[r²SCAN] Cu at the symmetric Σ9 (221)[1-10] tilt GB in Rh (fcc), substitutional at Rh site, 2.31 solute atoms/nm²: min. Cu-Rh interatomic distance, d_min = 2.61 Å, Bader charge of the Cu solute = 0.25 e, increase in normal expansion over the pure, solute-free grain boundary = -0.03 Å